TiN(111)/orthorhombic Hf₀.₅Zr₀.₅O₂/TiN(111) stack, Zr atom (bonded to 6 O at 2.07 to 2.31 Å and 1 F at 2.16 Å; bonded to the added F; 2.8 Å into the orthorhombic Hf0.5Zr0.5O2 from the electrode's outer plane that the polarization points towards) at interstitial F (1.1 Å outside the electrode's outer plane that the polarization points towards) in a stack | PBEsol ΔSCF on r²SCAN geometries (remark: atoms' shifts narrowly missed their lab check; one small model of the interface; the stack's own moments are left out; a final state screened by an electron from the metal, up to 1 eV under the poorly screened one; the oxide's binding energies are probably too high) | ΔEB(Zr 3d) relative to ZrF₄ vapor (solid referred to the Fermi level, vapor to the vacuum level): -9.10 eV
monoclinic ZrO₂(010) sandwiched between TiN(001) electrodes with an excess of 5.5 O atoms/nm², Zr atom (bonded to 8 O at 2.10 to 2.53 Å; bonded to the added O; 2.9 Å into the monoclinic ZrO2(010) from the electrode's outer plane) at interstitial O (2.5 Å into the monoclinic ZrO2(010) from the electrode's outer plane) in a stack | LAK ΔSCF on r²SCAN geometries (remark: atoms' shifts narrowly missed their lab check; one small model of the interface; includes a wider rearrangement of the stack; atoms move off their sites; a final state screened by an electron from the metal, up to 1 eV under the poorly screened one; the oxide's binding energies are probably too high) | ΔEB(Zr 3d) relative to ZrF₄ vapor (solid referred to the Fermi level, vapor to the vacuum level): -8.65 eV